Calculated properties

formula & symmetry & case & functional & result \\
\hline
monoclinic FeAsTe & P2_1/c & - & DFT (PBEsol) & min. optical phonon freq. at Γ (imag. as negative) 98.88 cm⁻¹ \\
hexagonal dimolybdenum nitride (Mo2N) & P6_3/mmc & - & optB88-vdW & min. optical phonon freq. at Γ (imag. as negative) 56.38 cm⁻¹ \\
orthorhombic elemental sulfur (S) & Cmme & under an applied pressure of 1 GPa & DFT-LDA & min. optical phonon freq. at Γ (imag. as negative) 88.94 cm⁻¹ \\
orthorhombic hafnium zirconium nitride Hf3ZrN4 & Pmm2 & - & DFT (PBEsol) & min. optical phonon freq. at Γ (imag. as negative) 132.7 cm⁻¹; electron-phonon coupling constant λ 0.352; electron mean free path λ (300 K) 9.802 nm \\